DFT results

compound	symmetry	system	functional	calculated min. direct gap [eV]
Cs2NaRhI4Br2	#12	lattice fixed to that of Rb2NaRhI4Br2	r2SCAN+D3(BJ)	1.603
Sr2RuH6	#225	+3% (001) biaxial strain, out-of-plane dimension fixed	HSE06	3.603